Simulation summary

Q: What does r2SCAN give for Ca2Si3 in Cmcm?
A: The computed energy band gap is 0.00 eV.

Q: What does r2SCAN give for DyGa2 in P6/mmm (remark: 4f levels left out)?
A: The computed energy band gap is 0.00 eV.

Q: What does r²SCAN+rVV10 give for ThPbI6 in P-31c?
A: The computed energy band gap is 2.64 eV.

Task: estimate the r2SCAN result for AlBe4Fe in F-43m.
Answer: computed energy band gap 0.00 eV

Task: estimate the HSE06+D3 result for defect chalcopyrite Ga2ZnS4.
Answer: computed energy band gap 3.68 eV

Task: estimate the r²SCAN+rVV10 result for SnCu2 in P6_3/mmc.
Answer: computed energy band gap 0.00 eV

Q: What does HSE06 give for Al4RaLiO6N in P6_3mc?
A: The computed energy band gap is 6.33 eV.

Task: estimate the GW (G₀W₀@r²SCAN) result for monoclinic ScOF in P21/c.
Answer: computed energy band gap 7.39 eV

Task: estimate the HSE06 result for MgLiNaS2 in P3m1.
Answer: computed energy band gap 3.95 eV

Q: What does r2SCAN give for Al12Mn in Im-3?
A: The computed energy band gap is 0.00 eV.

Q: What does r²SCAN+D4 give for AcOF in R-3m?
A: The computed energy band gap is 4.43 eV.

Q: What does HSE06 give for Ba3BN3 in P4/mmm?
A: The computed energy band gap is 1.38 eV.

Task: estimate the r²SCAN+rVV10 result for Ag2SiO3 in P2_12_12_1.
Answer: computed energy band gap 0.98 eV

Q: What does r2SCAN give for ScBaNaGe2O7 in P-1?
A: The computed energy band gap is 4.63 eV.

Task: estimate the DD-RSH-CAM with spin-orbit coupling result for MgI in P-3m1.
Answer: computed energy band gap 2.04 eV

Task: estimate the r²SCAN+D4 result for W2O5Cl2 in Fmm2.
Answer: computed energy band gap 2.41 eV